Calculated properties

With r²SCAN, we obtain for the (001) Mo5B2P surface (I4/mcm) (half a layer of P termination above 2 Mo) an azimuthally averaged tensile surface stress of 1.0 N/m.
With r2SCAN+rVV10 with HSE06 band edges, we obtain for an As substitutional on Se (As_Se) in CsGaSe3 (P21/c) (Wyckoff site 4e at 0.05, 0.68, 0.86, growth conditions giving the lowest defect formation energy) an energy of defect formation with the Fermi level at the gap centre of 0.96 eV.
Calculations on the (010) surface of Sc2TiO5 (Cmc21) (ending in O over O and ScTi, from the bulk band edges) with HSE yield an ionization energy of 8.60 eV.
Calculations on the (111) half-Heusler TmNiBi surface (Bi termination above Ni, from the bulk band edges) with HSE (remark: 4f levels left out) yield an E_vac − E_CBM of 4.42 eV.
Calculations on Mg on Ga's site next to S on O's site in β-Ga2O3 (C2/m) with r²SCAN (remark: Mg_Ga–S_O(+5) has rearranged away from the named sites; Mg_Ga–S_O(+5) may not be converged) yield a transition level (5+/3+) above E_v of 0.43 eV.
With r2SCAN+rVV10, we obtain for Bi4SnTe7 (P-3m1) an atomic volume of 34.4 Å3/atom.
Calculations on the (111) GdCu2O4 surface (C2/c) (Cu termination above O, from the bulk band edges) with r²SCAN yield an ionization energy of 4.75 eV.
Calculations on interstitial Se in Cd2SeS (P3m1) with HSE yield a double donor level (2+/+) above E_v of 0.33 eV, a double donor level (2+/+) below E_c of 1.40 eV, a donor level (+/0) above E_v of 0.45 eV and a donor level (+/0) below E_c of 1.28 eV.
Calculations on the (01-12) Al2(SeO4)3 surface (R-3) (half a layer of O termination above half a layer of O and O, from the bulk band edges) with HSE yield an E_vac − E_CBM of 4.78 eV.
Calculations on TaS3 (P21/m) with r2SCAN+rVV10 yield a theoretical monolayer energy gap of 0.00 eV.
With HSE, we obtain for H at an interstitial site (H_i) in Zn2Ge2AsP3 (C2) a transition level (+/-) above E_v of 1.15 eV and a transition level (+/-) below E_c of 0.64 eV.
With r2SCAN with HSE06 band edges, we obtain for a C substitutional on N (C_N) in InAl3N4 (Cm) (crystallographic site 2a located at 0.69, 0, 0.69) a no-phonon line energy for electron trapping by the defect in charge state 0 of 2.26 eV, a reorganization energy for electron capture by the q = 0 defect of 0.76 eV, a mean energy of the phonons coupled to electron capture by a center of charge 0 of 72 meV, a S (Huang–Rhys, lower bound) for e⁻ capture at q = 0 of 10.6, a classical barrier height E_b for radiationless electron capture at defect charge 0 of 0.73 eV and an E_em (radiative e⁻ capture, initial charge 0) of 1.49 eV.
With r2SCAN+rVV10 with HSE06 band edges, we obtain for a Hg-on-Cd antisite (Hg_Cd) in HgCdTe2 (P-4m2) (under the most favorable growth conditions for the defect) a ΔE_f(q = +2) with the Fermi energy at the VBM of 0.67 eV and a ΔE_f(q = 0) with the Fermi energy at the VBM of -0.01 eV.
With r2SCAN+rVV10 with HSE06 band edges, we obtain for interstitial Te in trigonal Te (P3121) (in the growth that favours it most) an energy of defect formation with the Fermi level at the gap centre of 2.03 eV.
With r2SCAN with HSE06 band edges, we obtain for interstitial O in BiVO4 (Pbcn) a no-phonon line energy for electron trapping by the defect in charge state +1 of 2.44 eV, a reorganization energy for electron capture by the q = +1 defect of 1.39 eV, an E_em (radiative e⁻ capture, initial charge +1) of 1.04 eV and a free-to-bound emission linewidth at room temperature (electron capture in charge state +1) of 0.75 eV.
With r²SCAN, we obtain for a pair of Ga_Zr and Zr_Ga antisite defects in Zr5Ga3 (P63/mcm) (charge: 0) an energy cost of swapping two nearby atoms of 2.43 eV.